DFT results

r2SCAN run on As2CsPaSc2Te2 (R-3m) finished: G-modulus = 32 GPa, tensile modulus = 79 GPa
r²SCAN+U run on MgO16Sr8V3(0 0 1) surface (C2/m), on: anion finished: ΔE_H* (anion site) = -1.05 eV
r2SCAN run on YNiGa (Pnma), (210) surface, no spin finished: γ_surf = 1.4 J m-2
r2SCAN run on GaInTi6 (P-6m2) finished: cell volume per atom = 17 Å3/atom
r2SCAN run on MgIrGa (Pnma), (100) surface (remark: on (100), nearest to Ir and Mg) finished: r2SCAN final-state (FS) energy of CH4 split into neighbouring adsorbates = 0.51 eV
r²SCAN+rVV10 run on L21 GeRu2V(3 3 1) surface finished: E_vac − E_F = 4.4 eV
HSE06 run on Cu2MoO4 (Fddd) finished: computed smallest direct band-gap energy E_g,dir = 2.55 eV, computed electronic band gap E_g with SOC included = 2.53 eV
r2SCAN run on Ca8FeO39Ta10TiTl4 (P1) (remark: the magnetic order is undecided) finished: maximum local magnetic moment = 2.93 μB, saturation magnetisation μ_0M_s = 0.05 T, ferromagnetic stabilization energy relative to the lowest competing magnetic order = 0.0 meV per magnetic atom
r²SCAN+rVV10 run on Ba2Ga3LuO8 (P4/mmm) finished: net magnetization = 0.0 μ_B/atom
PBE0 run on Ca16Hf15O48Po (P-1) finished: formation energy per atom = -3.4 eV per atom
r2SCAN run on AlGaO2(0001) surface (R-3m) finished: E_vac − E_F = 4.2 eV
r2SCAN run on F5H2NSc2 (C2) finished: self-trapping energy of the hole polaron = 1.68 eV, depth of the in-gap state of the self-trapped hole = 3.65 eV